Simulation summary

When a Zn atom (bonded to 5 O; 2.51 Å from the defect) at interstitial H (charge +1; as a hydroxyl; nearest metals Ga at 2.4 Å, Zn at 2.5 Å, Zn at 2.7 Å, Zn at 2.8 Å and Ga at 2.9 Å) in amorphous-phase InGaZnO₄ is calculated with DFT-r2SCAN (remark: such values missed their lab check; a learned potential made the glass; includes a lasting rearrangement of the glass), the ⁶⁷Zn quadrupolar coupling constant C_Q is 27.6 MHz and the asymmetry parameter of the nuclear quadrupole interaction is 0.29.